First-principles data

crystal & symmetry & functional & result \\
\hline
Sb2SeSI2 & Pm, No. 6 & r2SCAN+rVV10 & mean Bader basin volume (Sb) 25.2 Å³; mean Bader basin volume (Se) 29.1 Å³; mean Bader basin volume (S) 26.5 Å³; mean Bader basin volume (I) 44.7 Å³ \\
K3GdCl6 & R-3, No. 148 & r2SCAN+rVV10 & hole mass (in the ab plane) 6.8 m_e; hole mass (along c) 2.6 m_e \\